Calculations on MoO2Cl2 adsorbed on a full inhibitor layer of butanal (bound by butanal → C4H7O* + ½ H2; 5.9 per nm²) on bare Mo(110) (1.54 nm² cell) with optB88-vdW//r2SCAN+rVV10 (remark: not checked against measurements; it binds more strongly between the inhibitors; the adsorbed precursor is ionized, so this holds only at about one per cell) yield a molecular adsorption energy (negative if bound) of -0.78 eV.
Calculations on tricarbonyl(cycloheptatriene)molybdenum adsorbed on a full inhibitor layer of acetic acid (bound by AcOH → C2H3O2* + ½ H2; 7.4 per nm²), less one molecule per cell, on clean W(110) (lateral cell area: 1.48 nm²) with rev-vdW-DF2//r2SCAN+rVV10 (remark: not checked against measurements) yield a molecular adsorption energy (negative if bound) of -0.45 eV.
With ωB97M-V//r2SCAN+rVV10, we obtain for bis(tert-butylimido)bis(dimethylamido)molybdenum adsorbed on a full inhibitor layer of (dimethylamino)trimethylsilane (bound by SiMe3(NMe2) + H* → SiC3H9* + C2H7N; 2.8 per nm²), less one molecule per cell, on amorphous SiO$_2$ surface bearing 4.1 OH groups per nm² (lateral cell area: 1.45 nm²) (remark: not checked against measurements; one patch of a glass that a learned potential made; the slab has a lower form) a molecular adsorption energy (negative if bound) of -0.86 eV.
With rev-vdW-DF2//r2SCAN+rVV10, we obtain for (cyclopentadienyl)tris(dimethylamido)hafnium adsorbed on a full inhibitor layer of butanethiol (bound by BuSH + OH* → C4H9S* + H2O; 3.3 per nm²) on amorphous HfO$_2$ surface bearing 6.7 OH groups per nm² (lateral cell area: 1.19 nm²) (remark: not checked against measurements; one patch of a glass that a learned potential made) a molecular adsorption energy (negative if bound) of -0.72 eV.
Calculations on tetrakis(dimethylamido)hafnium adsorbed on a full inhibitor layer of trimethoxy(propyl)silane (bound by Si(nPr)(OMe)3 → SiC6H15O3* + ½ H2; 1.9 per nm²), less one molecule per cell, on clean Ru(0001) (lateral cell area: 1.57 nm²) with optB88-vdW//r2SCAN+rVV10 (remark: not checked against measurements) yield a molecular adsorption energy (negative if bound) of -1.62 eV.
With HSE06-D3(BJ)//r2SCAN+rVV10, we obtain for tris(dimethylamino)(methyl)silane adsorbed on NH$_2$/NH-terminated amorphous Si$_3$N$_4$ (4.3 NH$_2$/nm², 4.3 NH/nm²) (lateral cell area: 1.16 nm²) (remark: not checked against measurements; one patch of a glass that a learned potential made; the slab has a lower form) a molecular adsorption energy (negative if bound) of -0.88 eV.
Calculations on (1-ethyl-1,4-cyclohexadiene)(ethylbenzene)ruthenium adsorbed on a full inhibitor layer of acetic acid (bound by AcOH → C2H3O2* + ½ H2; 5.6 per nm²), less one molecule per cell, on bare TiN(100) slab (lateral cell area: 1.78 nm²) with r2SCAN+rVV10 (remark: not checked against measurements) yield a molecular adsorption energy (negative if bound) of -1.15 eV.
Calculations on (cyclopentadienyl)tris(dimethylamido)hafnium adsorbed on a full inhibitor layer of methanethiol (bound by MeSH → CH3S* + ½ H2; 6.1 per nm²) on clean Cu(111) (lateral cell area: 1.48 nm²) with rev-vdW-DF2//r2SCAN+rVV10 (remark: not checked against measurements) yield a molecular adsorption energy (negative if bound) of -0.63 eV.
Calculations on MoOCl4 adsorbed on a full inhibitor layer of bis(dimethylamino)dimethylsilane (bound by SiMe2(NMe2)2 + H* → SiC4H12N* + C2H7N; 1.8 per nm²), less one molecule per cell, on amorphous Al$_2$O$_3$ surface bearing 7.2 OH groups per nm² (lateral cell area: 1.11 nm²) with optB88-vdW//r2SCAN+rVV10 (remark: not checked against measurements; one patch of a glass that a learned potential made; the slab has a lower form) yield a molecular adsorption energy (negative if bound) of -1.03 eV.